compound  space group  case  functional  remark  result  experimental value
6H-SiC  P63mc  +2.4% biaxial strain in the (11-20) plane  DFT-PBEsol  -  directional harmonic mean hole mass ⟨1/mh*⟩⁻¹ 0.632 m_0; E_strained − E_unstrained 19.74 meV/atom; ⟨σ∥⟩ (tension positive) 12.32 GPa  SiC (6H, P63mc): hole mass = 1 m_e (p-type, Hall measurements)
calcite-type strontium carbonate  R-3c  +3% axial strain along [1-100] at fixed cross-section  DFT-r2SCAN  doubtful  directional harmonic mean hole mass ⟨1/mh*⟩⁻¹ 2.733 m_0  -
monoclinic RbH2PO3Te  Cm  lattice fixed to that of KH2PO3Te  DFT-r2SCAN  doubtful  directional harmonic mean hole mass ⟨1/mh*⟩⁻¹ 1.433 m_0  -
monoclinic ordered AlP0.75As0.25  Cm  -  GLLB-SC  -  directional harmonic mean hole mass ⟨1/mh*⟩⁻¹ 0.366 m_0  -
beta-quartz silica  -  +1.5% axial strain along [1-100] at fixed cross-section  DFT (LDA)  doubtful  directional harmonic mean hole mass ⟨1/mh*⟩⁻¹ 2.457 m_0  -
orthorhombic germanium monoxide  Cmc21  -  DFT (LDA)  -  directional harmonic mean hole mass ⟨1/mh*⟩⁻¹ 1.021 m_0  -
orthorhombic Li3TaNb2O9  Cmmm  -  DFT (LDA)  doubtful  directional harmonic mean hole mass ⟨1/mh*⟩⁻¹ 1.576 m_0  -
monoclinic LaP3O8  Cm  -  DFT (LDA)  -  directional harmonic mean hole mass ⟨1/mh*⟩⁻¹ 1.700 m_0  -
monoclinic ScPb2TaO6  C2/m  -  DFT-PBEsol  -  directional harmonic mean hole mass ⟨1/mh*⟩⁻¹ 0.704 m_0  -
hexagonal WSeTe  P-6m2  +3% biaxial strain parallel to (0001), zero out-of-plane strain  GLLB-SC  -  directional harmonic mean hole mass ⟨1/mh*⟩⁻¹ 0.559 m_0  -
orthorhombic ordered Hf0.25Zr0.75O2  C222  +2.25% biaxial strain parallel to (001), zero out-of-plane strain  DFT-r2SCAN  doubtful  directional harmonic mean hole mass ⟨1/mh*⟩⁻¹ 1.290 m_0  -
MgSO4  Cmcm  -2.25% uniaxial strain along [010]  DFT (LDA)  -  directional harmonic mean hole mass ⟨1/mh*⟩⁻¹ 1.914 m_0  -
trigonal ordered Mg2Ge0.5Si0.5O4  P3m1  +0.8% uniaxial deformation along [0001]  DFT-PBEsol  -  directional harmonic mean hole mass ⟨1/mh*⟩⁻¹ 3.680 m_0; E_strained − E_unstrained 0.593 meV/atom; uniaxial stress σ (positive in tension) 2.403 GPa  -
hexagonal magnesium sulfide  P63mc  -  PW91  -  directional harmonic mean hole mass ⟨1/mh*⟩⁻¹ 0.753 m_0  -
tetragonal Sr2ZrPbO6  P4/m  lattice fixed to that of Sr2ZrSnO6  DFT-PBEsol  doubtful  directional harmonic mean hole mass ⟨1/mh*⟩⁻¹ 1.281 m_0  -
monoclinic ordered Sn1.5Ge1.5N4  C2  +1% uniaxial deformation along [100]  RPBE  doubtful  directional harmonic mean hole mass ⟨1/mh*⟩⁻¹ 1.554 m_0  -